DFT results

Ru(PF₃)_ad → Ru_ad + PF₃_ad on O/Ru(0001) (9.8 preadsorbed O atoms/nm²), surface cell area 1.02 nm² by harmonic transition-state theory on RPBE//rev-vdW-DF2 (remark: the barrier may be too high, as the path starts above the reactants' lowest state; the saddle has no imaginary mode on a rigid slab) → log10(k_f/s⁻¹) at 200 °C -3.7, log10(k_f/s⁻¹) at 300 °C -0.9, log10(k_f/s⁻¹) at 400 °C 1.0